{"formula": "InAl3Te6", "sg": "P31", "xc": "r²SCAN", "theoretical smallest valence-to-conduction band separation at the same k-point [eV]": 1.43}
{"formula": "Li5RhPd4In6", "sg": "F-43m", "xc": "r²SCAN+rVV10", "modulus of rigidity [GPa]": 27, "Young's modulus [GPa]": 73}
{"formula": "(110)-oriented Cs₃In₂AlTe₆ surface", "sg": "#140", "xc": "r²SCAN+rVV10", "E_vac − E_VBM [eV]": 3.2}
{"formula": "Ga₅Al₄SbAs₆P₂", "sg": "#44", "xc": "HSE06", "theoretical smallest valence-to-conduction band separation at the same k-point [eV]": 1.15, "theoretical energy gap including spin-orbit interaction [eV]": 1.11, "density [g cm⁻³]": 4.38, "decomposition energy ΔE_d (compound minus competing phases) [meV/atom]": 20}
{"formula": "Be7Al2C2N4", "sg": "R-3c", "xc": "HSE06", "theoretical E_gap [eV]": 4.1}
{"formula": "Al₂NbN₄H₂", "sg": "#194", "xc": "r²SCAN", "atomic volume [Å³/atom]": 10}
{"formula": "(0001)-oriented VMnSi₄ surface", "sg": "#181", "case": "spin polarisation off", "xc": "r²SCAN", "remark": "may be polar", "E_surf [J m-2]": 2.0}
{"formula": "NbGeAs", "sg": "#62", "xc": "r²SCAN", "total magnetic moment per atom [μB per atom]": 0.0}
{"formula": "Tc₃Ge₂As", "sg": "#62", "xc": "r²SCAN+rVV10", "modulus of rigidity [GPa]": 93, "Young's modulus [GPa]": 244}
{"formula": "CdSe₂O₅", "sg": "#15", "case": "As_Se", "xc": "the study of a defect (r²SCAN+rVV10, against HSE06's band edges, with one trapped carrier's self-interaction removed)", "formation energy of the dopant with the Fermi level at midgap [eV]": 1.04}
{"formula": "LiCaLaWO₆", "sg": "#4", "xc": "r²SCAN", "density [g cm⁻³]": 5.59, "decomposition energy ΔE_d (compound minus competing phases) [meV/atom]": 37, "cohesive energy per atom [eV atom⁻¹]": 6.24}
{"formula": "(011)-oriented HoErOs₂B₄ surface", "sg": "#11", "xc": "r²SCAN+rVV10", "electron work function [eV]": 2.6}
{"formula": "Ba₂LaC₁₀O₃", "sg": "#14", "xc": "r²SCAN", "atomic volume [Å³/atom]": 14}
{"formula": "Ni4(Se2O7)(SeO4)3", "sg": "Amm2", "xc": "r²SCAN+U+rVV10", "density [g cm⁻³]": 4.52, "decomposition energy ΔE_d (compound minus competing phases) [meV/atom]": 22}
{"formula": "SnClF3", "sg": "I41/a", "xc": "r²SCAN", "formation energy [eV atom⁻¹]": -2.2}
{"formula": "GeSi₂O₆", "sg": "#5", "xc": "HSE06", "theoretical smallest valence-to-conduction band separation at the same k-point [eV]": 6.96}
{"formula": "ScZrInB₃", "sg": "#164", "xc": "r²SCAN", "density [g cm⁻³]": 5.87, "decomposition energy ΔE_d (compound minus competing phases) [meV/atom]": 76, "cohesive energy per atom [eV atom⁻¹]": 5.92, "DOS at E_F [per eV per atom]": 0.43}
{"formula": "Rb₄Ni₁₁O₂₄", "sg": "#2", "xc": "r²SCAN+U", "formation energy [eV atom⁻¹]": -1.0}
{"formula": "Cs₂₄Sn₇As₂Te₂₃", "sg": "#1", "xc": "HSEsol", "formation energy [eV atom⁻¹]": -1.0}
{"formula": "YCu₂ScS₄", "sg": "#11", "xc": "r²SCAN", "formation energy [eV atom⁻¹]": -1.5}
{"formula": "Ba₅La₃Sb₆", "sg": "#7", "xc": "r²SCAN+rVV10", "atomic volume [Å³/atom]": 37}
{"formula": "CdIn₃GeN₅", "sg": "#20", "xc": "r²SCAN", "atomic volume [Å³/atom]": 15}
{"formula": "NaSr₂(SO₄)(SeO₄)(OH)", "sg": "#152", "xc": "r²SCAN", "atomic volume [Å³/atom]": 14}
{"formula": "Pb4O7", "sg": "R-3", "xc": "HSE06", "theoretical smallest valence-to-conduction band separation at the same k-point [eV]": 1.92, "theoretical energy gap including spin-orbit interaction [eV]": 1.90, "density [g cm⁻³]": 7.93, "decomposition energy ΔE_d (compound minus competing phases) [meV/atom]": 67}